Formula & Symmetry & Case & Method & Result \\
\hline
GaCu2 & I4/mmm & - & r2SCAN+rVV10 & DOS within ~0.2 eV of E_F 0.235 states/eV per atom; Fermi velocity averaged over the Fermi surface 11.32 10⁵ m/s \\
Ag3Cu3Sn2 & Pmm2 & biaxial ε_∥ = -1.5%, (100) plane & LDA & DOS within ~0.2 eV of E_F 0.239 states/eV per atom; average in-plane stress (σ_xx + σ_yy)/2 (tensile > 0) -2.447 GPa \\
211 MAX phase Zr2AlC & - & -1% [0001] uniaxial strain & PBEsol & DOS within ~0.2 eV of E_F 0.342 states/eV per atom; energy difference ΔE with respect to the unstrained lattice 1.150 meV/atom; uniaxial normal stress (compression negative) -2.082 GPa \\
IrPtGeSi & P2_1/m & -1.5% [010] uniaxial strain & RPBE & DOS within ~0.2 eV of E_F 0.151 states/eV per atom \\
Sc2Hf3C4B & R3m & - & PBEsol & DOS within ~0.2 eV of E_F 0.425 states/eV per atom \\
PtAgCuAl & Pmmm & - & TPSS & DOS within ~0.2 eV of E_F 0.365 states/eV per atom; Fermi velocity averaged over the Fermi surface 7.276 10⁵ m/s \\
TaNbCo6 & P4/mmm & biaxial ε_∥ = -1.6%, (001) plane & PBEsol & DOS within ~0.2 eV of E_F 0.959 states/eV per atom; average in-plane stress (σ_xx + σ_yy)/2 (tensile > 0) -7.351 GPa \\
FeSbS2Te2 & P-6m2 & - & PBE & DOS within ~0.2 eV of E_F 0.616 states/eV per atom; spin polarisation near the Fermi level -11.98 %; maximum atom-resolved spin moment 1.804 μB \\